At the HSE06 hybrid DFT level, Sr3Ga2As4 (C2/c, #15) (-0.8% (100) biaxial strain) shows a longest distance from Ga to its first shell of neighbours of 2.539 Å and a strain normal to the (100) plane of 0.521 %.

At the HSE06 hybrid DFT level, Ga4AlInN6 (Cmmm, #65) (-1.6% uniaxial strain parallel to [001]) shows a longest distance from Ga to its first shell of neighbours of 2.173 Å and a mean transverse strain of 0.539 %.

According to DFT (PBEsol), ordered GaSe0.5S0.5 (P2/m, #10) (+1% uniaxial strain parallel to [010]) has a longest distance from Ga to its first shell of neighbours of 2.524 Å and a mean transverse strain of -0.423 %.

At the r2SCAN meta-GGA level, Ir2Ga5 (C2/c, #15) (-2% uniaxial strain parallel to [010]) shows a longest distance from Ga to its first shell of neighbours of 3.048 Å and a mean transverse strain of 0.500 %.

According to r2SCAN meta-GGA, In3Al2GaN5As (Cm) (-1.5% uniaxial strain along [010]) has a longest distance from Ga to its first shell of neighbours of 2.319 Å and a mean transverse strain of 0.388 %.

At the r2SCAN meta-GGA level, SbGa3Se4Te2 (Cm, #8) (+1.6% uniaxial strain parallel to [100]) shows a longest distance from Ga to its first shell of neighbours of 2.674 Å and a mean transverse strain of -0.294 %.

At the r2SCAN meta-GGA level, Ag4InGa (Cmcm) (-1% biaxial strain in the (100) plane) shows a longest distance from Ga to its first shell of neighbours of 2.913 Å and a strain normal to the (100) plane of 0.755 %.

At the r2SCAN meta-GGA level, CaIrGaSn (Cmc2_1, #36) (external pressure of 2 GPa) shows a longest distance from Ga to its first shell of neighbours of 3.215 Å and a change in volume of -2.514 %.